Compound & Theory & Remark & log10 of the upper limit to the high-pressure-limit rate constant (s⁻¹) at 200 °C & log10 of the upper limit to the high-pressure-limit rate constant (s⁻¹) at 300 °C & log10 of the upper limit to the high-pressure-limit rate constant (s⁻¹) at 400 °C \\
\hline
the gas-phase reaction [Mo(NH2)4]2 → 2 Mo(NH2)4 & a collision-limit estimate on ωB97M-V//PBE0-D3(BJ) & not checked against measurements; the functionals disagree widely; spin-contaminated & 2.0 & 5.2 & 7.4 \\